Calculated properties

formula  case  functional  remark  average bond length for the stretching mode [Å]
(101) surface of α-cristobalite SiO2 with 4.9 Q³ silanols/nm²  band of the antisymmetric Hf-O stretch of O bonded to C and Hf (one mode per cell) at the reacting site after the step O-Hf(OMe)3* → O-HfH(OMe)2* + H2C=O (earlier: Hf(OMe)4 monomer binds at O-H and loses OMe as MeOH), 1.6 nm² cell  rev-vdW-DF2  the product may have lower forms  2.012